Simulation summary

amorphous In-Ga mixed oxide with a molar In-to-Ga ratio of 1:2, 48 Ga atoms, quenched sample no. 3, free of defects
functional: r²SCAN
remark: not checked against measurements; a learned potential made the glass
average initial-state Ga 1s binding energy shift of the 26 atoms coordinated by 4 O, relative to the average over all Ga atoms: 0.08 eV
average initial-state Ga 1s binding energy shift of the 18 atoms coordinated by 5 O, relative to the average over all Ga atoms: -0.12 eV
average initial-state Ga 1s binding energy shift of the 4 atoms coordinated by 6 O, relative to the average over all Ga atoms: 0.05 eV